Task: estimate the RPBE//rev-vdW-DF2 result for Ti(CH3)Cl3 adsorbed on Al-terminated Al3Ti(110) (remark: the same calculation in rev-vdW-DF2 missed its lab check on binding energies).
Answer: adsorption free energy in the harmonic approximation at 200 °C and 10 Pa 0.56 eV, adsorption free energy in the harmonic approximation at 300 °C and 10 Pa 0.85 eV and adsorption free energy in the harmonic approximation at 400 °C and 10 Pa 1.14 eV

Q: What does r2SCAN+rVV10//rev-vdW-DF2 give for Al(dmap)(CH3)2 adsorbed on Al-terminated Ni2Al3(10-11) (dmap: 1-dimethylamino-2-propoxide) (remark: the same calculation in rev-vdW-DF2 missed its lab check on binding energies)?
A: The adsorption free energy in the harmonic approximation at 200 °C and 10 Pa is -0.20 eV, the adsorption free energy in the harmonic approximation at 300 °C and 10 Pa is 0.08 eV and the adsorption free energy in the harmonic approximation at 400 °C and 10 Pa is 0.37 eV.

Q: What does RPBE//rev-vdW-DF2 give for Ru(chd)(CO)3 adsorbed on Al/Ru-terminated RuAl(110) (chd: 1,3-cyclohexadiene) (remark: the same calculation in rev-vdW-DF2 missed its lab check on binding energies)?
A: The adsorption free energy in the harmonic approximation at 200 °C and 10 Pa is 0.26 eV, the adsorption free energy in the harmonic approximation at 300 °C and 10 Pa is 0.59 eV and the adsorption free energy in the harmonic approximation at 400 °C and 10 Pa is 0.93 eV.

Task: estimate the optB88-vdW//rev-vdW-DF2 result for COD* on Ir(100) (cod: 1,5-cyclooctadiene) (remark: the same calculation in rev-vdW-DF2 missed its lab check on binding energies).
Answer: adsorption free energy in the harmonic approximation at 200 °C and 10 Pa -1.31 eV, adsorption free energy in the harmonic approximation at 300 °C and 10 Pa -1.01 eV and adsorption free energy in the harmonic approximation at 400 °C and 10 Pa -0.71 eV

Q: What does rev-vdW-DF2 give for AlCpI2 adsorbed on Al/Cu-terminated θ-CuAl2(101) (remark: this method missed its lab check on binding energies)?
A: The adsorption free energy in the harmonic approximation at 200 °C and 10 Pa is -0.62 eV, the adsorption free energy in the harmonic approximation at 300 °C and 10 Pa is -0.36 eV and the adsorption free energy in the harmonic approximation at 400 °C and 10 Pa is -0.09 eV.

Task: estimate the r2SCAN+rVV10//rev-vdW-DF2 result for Al(Me-amd)Cl2* on mixed Al/Sc-terminated Al3Sc(111) (Me-amd: N,N'-dimethylacetamidinate) (remark: the same calculation in rev-vdW-DF2 missed its lab check on binding energies; a pose with a barely broken bond is lower; some starts fell apart, so it may be short-lived).
Answer: adsorption free energy in the harmonic approximation at 200 °C and 10 Pa 0.01 eV and adsorption free energy in the harmonic approximation at 300 °C and 10 Pa 0.31 eV

Q: What does RPBE//rev-vdW-DF2 give for Al(C2H5)Br2 adsorbed on Al-terminated D023-ZrAl3(110) (remark: the same calculation in rev-vdW-DF2 missed its lab check on binding energies)?
A: The adsorption free energy in the harmonic approximation at 200 °C and 10 Pa is 0.29 eV, the adsorption free energy in the harmonic approximation at 300 °C and 10 Pa is 0.56 eV and the adsorption free energy in the harmonic approximation at 400 °C and 10 Pa is 0.84 eV.

Task: estimate the optB88-vdW//rev-vdW-DF2 result for AlH3(N(CH3)3) adsorbed on Al/Cu-terminated η2-CuAl(001) (axes b < c < a) (remark: the same calculation in rev-vdW-DF2 missed its lab check on binding energies).
Answer: adsorption free energy in the harmonic approximation at 200 °C and 10 Pa -0.76 eV, adsorption free energy in the harmonic approximation at 300 °C and 10 Pa -0.48 eV and adsorption free energy in the harmonic approximation at 400 °C and 10 Pa -0.20 eV

Q: What does r2SCAN+rVV10//rev-vdW-DF2 give for CH3NC(CH3)NCH2 on Al-terminated NiAl(100) (remark: the same calculation in rev-vdW-DF2 missed its lab check on binding energies)?
A: The adsorption free energy in the harmonic approximation at 200 °C and 10 Pa is -3.01 eV, the adsorption free energy in the harmonic approximation at 300 °C and 10 Pa is -2.70 eV and the adsorption free energy in the harmonic approximation at 400 °C and 10 Pa is -2.39 eV.

Task: estimate the optB88-vdW//rev-vdW-DF2 result for SiCl2I2 on the Co/Si-terminated (110) surface of CoSi2 (remark: the same calculation in rev-vdW-DF2 missed its lab check on binding energies).
Answer: adsorption free energy in the harmonic approximation at 200 °C and 10 Pa 0.27 eV, adsorption free energy in the harmonic approximation at 300 °C and 10 Pa 0.53 eV and adsorption free energy in the harmonic approximation at 400 °C and 10 Pa 0.80 eV

Task: estimate the rev-vdW-DF2 result for SiFI3 on (131)-oriented C54 TiSi2 with a mixed Si/Ti terminating layer (crystal axes chosen so that a < b < c) (remark: this method missed its lab check on binding energies; an adsorbate has partly split; close to its periodic image, so may depend on the cell's size; some starts fell apart, so it may be short-lived).
Answer: adsorption free energy in the harmonic approximation at 200 °C and 10 Pa -1.34 eV, adsorption free energy in the harmonic approximation at 300 °C and 10 Pa -1.08 eV and adsorption free energy in the harmonic approximation at 400 °C and 10 Pa -0.82 eV

Task: estimate the rev-vdW-DF2 result for CO* on Rh(100) (remark: this method missed its lab check on binding energies).
Answer: adsorption free energy in the harmonic approximation at 200 °C and 10 Pa -0.97 eV, adsorption free energy in the harmonic approximation at 300 °C and 10 Pa -0.74 eV and adsorption free energy in the harmonic approximation at 400 °C and 10 Pa -0.51 eV